DFT results

When monoclinic C₂₈H₂₀N₂O₂S₂ (space group P2₁/c) is calculated with DD-r²SCANH, the computed lowest direct bandgap is 2.784 eV.